{"formula": "MnInWO6", "sg": "P4_2nm", "xc": "r²SCAN+U", "mean spins with what they induce (Mn) [μB]": 4}
{"formula": "NbWMn4", "sg": "F-43m", "xc": "r2SCAN", "remark": "With all its spins parallel, the crystal lies 90 meV per spin above this order in r2SCAN, which is far less than in the model. So its spins don't follow the model, and none of these values can be relied on", "mean spins with what they induce (Mn) [μB]": 2.7}
{"formula": "NaPtIrO6", "sg": "P-31c", "xc": "r2SCAN", "mean spins with what they induce (Ir) [μB]": 1.96}
{"formula": "MoCrAl", "sg": "I4mm", "xc": "r2SCAN", "mean spins with what they induce (Cr) [μB]": 0.99}
{"formula": "huntite-type YCr3(BO3)4", "xc": "r²SCAN+U", "mean spins with what they induce (Cr) [μB]": 3}
{"formula": "Ca2CuFeO3S", "sg": "P4/nmm", "xc": "r2SCAN", "mean spins with what they induce (Fe) [μB]": 4.7}
{"formula": "Gd2O2(SeO4)", "sg": "I-42m", "xc": "r2SCAN", "mean spins with what they induce (Gd) [μB]": 7}
{"formula": "CsLaMnS3", "sg": "Cmcm", "xc": "r2SCAN", "mean spins with what they induce (Mn) [μB]": 4.92}
{"formula": "FePO4", "sg": "P-1", "xc": "r²SCAN+U", "mean spins with what they induce (Fe) [μB]": 5}
{"formula": "pyrochlore Gd2Ti2O7", "xc": "r2SCAN", "mean spins with what they induce (Gd) [μB]": 7}
{"formula": "MnWF6", "sg": "R-3", "xc": "r²SCAN+U", "mean spins with what they induce (Mn) [μB]": 5, "mean spins with what they induce (W) [μB]": 2}
{"formula": "VCo2Cu", "sg": "Fm-3m", "xc": "r2SCAN", "mean spins with what they induce (Co) [μB]": 0.95}
{"formula": "Ba2NiPaS5", "sg": "Cmc2_1", "xc": "r2SCAN", "mean spins with what they induce (Ni) [μB]": 0.83}
{"formula": "KFeCr2O7(O2)", "sg": "P2_1/m", "xc": "r²SCAN+U", "mean spins with what they induce (Fe) [μB]": 5}
{"formula": "MgV2I6", "sg": "C2/m", "xc": "r²SCAN+U+rVV10", "mean spins with what they induce (V) [μB]": 3}
{"formula": "KPdAlF6", "sg": "P312", "xc": "r2SCAN", "mean spins with what they induce (Pd) [μB]": 2}